Calculated properties

crystal, system, theory, remark, result
amorphous In-Ga-Zn oxide (In:Ga:Zn = 2:1:1), "O atom (bonded to 3 In and 1 Zn; 3.50 Å from the defect) at an O vacancy (charge 0; the missing O was bonded to 2 In, 1 Ga and 1 Zn; nearest metals Zn at 1.4 Å, In at 2.3 Å, In at 2.4 Å, Ga at 2.4 Å and Zn at 3.5 Å)", DFT-r2SCAN, such values missed their lab check; a learned potential made the glass; it may ionize in a larger cell, NQCC C_Q for ¹⁷O 2.32 MHz; quadrupolar asymmetry 0.58
Re atom inserted into amorphous Ti₃₇Al₂₇C₃₆, "relaxed from the largest voids, mean over sites", PBEsol on r²SCAN geometries, the same calculation in r2SCAN missed its lab check; a learned potential made the glass; single hops understate the barrier to diffusion, activation energy of the lowest-barrier elementary jump 1.35 eV; saddle-point solution energy of the lowest-barrier hop vs. bulk Re 1.27 eV
gas-phase reaction Zr(OMe)4 + NH3 → Zr(NH2)(OMe)3 + MeOH, -, transition-state theory on r²SCAN-D4//PBE0-D3(BJ), not checked against measurements; the saddle lies below the separated products; the barrier from the reactants' complex may be much higher, "log10(k′/s⁻¹), with k′ the pseudo-first-order rate constant at 100 Pa co-reactant and 200 °C -0.5; log10(k′/s⁻¹), with k′ the pseudo-first-order rate constant at 100 Pa co-reactant and 300 °C 0.2; log10(k′/s⁻¹), with k′ the pseudo-first-order rate constant at 100 Pa co-reactant and 400 °C 0.7"
gaseous InMe2(NEtMe)⁻, "doublet, anion of: (ethylmethylamido)dimethylindium", ωB97X-D3(BJ), -, In(center)–C(ligand) distance 2.221 Å; d(In–N) 2.154 Å; angle between two In–C bonds 110 degrees; smallest angle subtended at indium by its carbon and nitrogen neighbours 103 degrees; widest angle at indium between In–C and In–N bonds 109 degrees